| formula | case | method | remark | result |
|---|---|---|---|---|
| a-Ga2O3 | Ga atom (bonded to 5 O at 1.84 to 2.24 Å), defect-free, quenched sample 5 | DFT (r2SCAN) | such values missed their lab check; a learned potential made the glass | ⁷¹Ga quadrupolar coupling constant C_Q -19.0 MHz; EFG tensor asymmetry 0.08 |
| oxidation of the Ga–As bond in Ga(OH)2(H2O)-AsH2 (a cluster model of GaAs) by aqueous H2O2 in the presence of H3O⁺ | 3 further explicit waters, etchant at 1 mol/L, its parts already together, multistep oxidation | ωB97M-V/SMD//B3LYP-D4 | this method missed its lab check; probably too high, as this functional overestimates saddles with a long O-O bond; the metal has fewer neighbors than in many solids, so may react far more easily than its film; the metal may hold too few waters; ωB97M-V's barriers on metals are below measured ones | in vacuo electronic energy contribution to the free energy of activation at 25 °C 110.8 kJ/mol; continuum solvation contribution to ΔG‡ at 25 °C 10.8 kJ/mol; zero-point component ΔE_ZPE of the Gibbs activation energy at 25 °C -12.4 kJ/mol; −TΔS‡ at 25 °C -6.2 kJ/mol |